Computed values

Calculations on tetragonal ordered AlAs0.5Sb0.5 (P-4m2, tetragonal) (uniaxial strain ∥ [001]: +1.2%) with PBEsol yield an average lateral strain of -0.394 %. With PBEsol, we obtain for rhombohedral Al4C3 (uniaxial strain ∥ [0001]: +2.4%) an average lateral strain of -0.274 %. With PBEsol, we obtain for rhombohedral NaInO2 (R-3m, rhombohedral) (uniaxial strain ∥ [0001]: -0.5%) an average lateral strain of 0.077 %. With PBEsol, we obtain for hcp Lu (uniaxial strain ∥ [0001]: -2%) an average lateral strain of 0.352 %. With PBEsol, we obtain for rhombohedral ordered Mg0.5Zn0.5Se (R-3m, rhombohedral) (uniaxial strain ∥ [0001]: -1.2%) an average lateral strain of 0.276 %. Calculations on trigonal TiSiC2 (P3m1, trigonal) (uniaxial strain ∥ [1-100]: -1%) with r2SCAN yield an average lateral strain of 0.301 %. With PBEsol, we obtain for tetragonal ordered AlP0.5Sb0.5 (P-4m2, tetragonal) (uniaxial strain ∥ [110]: -1.2%) an average lateral strain of 0.413 %. With PBEsol, we obtain for hexagonal MoP (P-6m2, hexagonal) (uniaxial strain ∥ [11-20]: -1.5%) an average lateral strain of 0.377 %. With PBEsol, we obtain for tetragonal ordered Sc0.5Al0.5N (P4/mmm, tetragonal) (uniaxial strain ∥ [110]: +3.6%) an average lateral strain of -0.782 %. With PBEsol, we obtain for tetragonal ordered Ga0.5Al0.5N (P4/mmm, tetragonal) (uniaxial strain ∥ [110]: +1.5%) an average lateral strain of -0.420 %. Calculations on low quartz (SiO2) (uniaxial strain ∥ [0001]: +2.4%) with PBEsol (remark: doubtful) yield an average lateral strain of -0.060 %. With PBEsol, we obtain for trigonal K2PdC2 (P-3m1, trigonal) (uniaxial strain ∥ [0001]: +1.5%) an average lateral strain of -0.294 %. With PBEsol, we obtain for In2AlN3 (I-4m2) (+2.4% uniaxial strain along [001]) an average lateral strain of -0.908 %. Calculations on hexagonal diamond Si (P6_3/mmc, hexagonal) (uniaxial strain ∥ [11-20]: +1.5%) with r2SCAN yield an average lateral strain of -0.271 %. Calculations on hexagonal LaAuGe (P6_3mc, hexagonal) (uniaxial strain ∥ [0001]: +0.8%) with r2SCAN yield an average lateral strain of -0.208 %. Calculations on trigonal ZrSiC2 (P3m1, trigonal) (uniaxial strain ∥ [11-20]: +2.4%) with r2SCAN yield an average lateral strain of -0.718 %. With r2SCAN, we obtain for CaC2-I (uniaxial strain ∥ [110]: -3%) an average lateral strain of 0.388 %. With PBEsol, we obtain for CuAu-ordered Ga0.5Al0.5As (uniaxial strain ∥ [001]: +0.8%) an average lateral strain of -0.254 %. With PBEsol, we obtain for breithauptite (NiSb) (uniaxial strain ∥ [0001]: -1.5%) an average lateral strain of 0.470 %. Calculations on D022 NbAl3 (uniaxial strain ∥ [110]: +1%) with PBEsol yield an average lateral strain of -0.122 %. Calculations on rhombohedral BaTiO3 (R3m, rhombohedral) (uniaxial strain ∥ [0001]: -3%) with PBEsol yield an average lateral strain of 0.456 %. Calculations on rhombohedral AlBP2 (R3m, rhombohedral) (uniaxial strain ∥ [0001]: +1.6%) with PBEsol yield an average lateral strain of -0.322 %. With r2SCAN, we obtain for tetragonal Ge2SiC (P-4m2, tetragonal) (uniaxial strain ∥ [001]: -1%) an average lateral strain of 0.263 %. Calculations on tetragonal RuO2 (P4_2/mnm, tetragonal) (uniaxial strain ∥ [110]: +0.5%) with PBEsol yield an average lateral strain of -0.079 %.